{"formula": "Os2Al3", "sg": "I4/mmm, No. 139", "case": "freestanding 1.18-nm-diameter nanowire oriented along the [110] direction, 35 atoms per repeat, as Al21Os14", "xc": "r2SCAN", "N_broken/N_bulk for bonds no longer than 3.2 Å in the ideal cut [%]": 23, "undercoordinated atom fraction (as cut, before relaxation) [%]": 69}
{"formula": "HfN", "sg": "Fm-3m", "case": "free-standing 0.76 nm diameter [100] nanowire, 18 atoms per repeat, as Hf9N9", "xc": "r2SCAN", "N_broken/N_bulk for bonds no longer than 2.7 Å in the ideal cut [%]": 22, "undercoordinated atom fraction (as cut, before relaxation) [%]": 89}
{"formula": "Ni2Al3", "sg": "P-3m1, No. 164", "case": "freestanding 0.74-nm-diameter nanowire oriented along the [10-10] direction, 22 atoms per repeat, as Al14Ni8", "xc": "r2SCAN", "N_broken/N_bulk for bonds no longer than 2.91 Å in the ideal cut [%]": 30, "undercoordinated atom fraction (as cut, before relaxation) [%]": 82}
{"formula": "OsSi", "sg": "Pm-3m", "case": "free-standing 0.47 nm diameter [100] nanowire, 4 atoms per repeat, as Os2Si2", "xc": "r2SCAN", "N_broken/N_bulk for bonds no longer than 3.05 Å in the ideal cut [%]": 50, "undercoordinated atom fraction (as cut, before relaxation) [%]": 100}
{"formula": "ZrSi2", "sg": "Cmcm, No. 63", "case": "freestanding 0.42-nm-diameter nanowire oriented along the [001] direction, 3 atoms per repeat, as ZrSi2", "xc": "r2SCAN", "N_broken/N_bulk for bonds no longer than 3.27 Å in the ideal cut [%]": 62, "undercoordinated atom fraction (as cut, before relaxation) [%]": 100}
{"formula": "Ta", "sg": "Im-3m, No. 229", "case": "freestanding 1.54-nm-diameter nanowire oriented along the [110] direction, 48 atoms per repeat", "xc": "r2SCAN", "N_broken/N_bulk for bonds no longer than 3.44 Å in the ideal cut [%]": 20, "undercoordinated atom fraction (as cut, before relaxation) [%]": 58}